C19H6F6O6 (P2_1) | r²SCAN+rVV10 | energy of formation -0.64 eV/atom
In2LaSc (P4/mmm) | r2SCAN meta-GGA | absorption of a small sphere in water (400 to 700 nm) 18 μm²/μm³ | absorption of a small sphere in water (700 to 1350 nm) 4.6 μm²/μm³
Ga4InLa2Pd3 (P-4m2) | r2SCAN meta-GGA | field gradient Vzz (La) 6.21 ×10²¹ V/m² | field gradient's asymmetry (La) 0.32 | quadrupole coupling size (La) 30.9 MHz | highest NQR line (La) 6.56 MHz | field gradient Vzz (In) -7.21 ×10²¹ V/m² | field gradient's asymmetry (In) 0.00
GeNiTi (Pnma) | r2SCAN meta-GGA | states at the Fermi level per eV per atom of its element (Ti 3d) 0.22 | states at the Fermi level per eV per atom of its element (Ni 3d) 0.095 | states at the Fermi level per eV per atom of its element (Ge 4s) 0.001 | states at the Fermi level per eV per atom of its element (Ge 4p) 0.025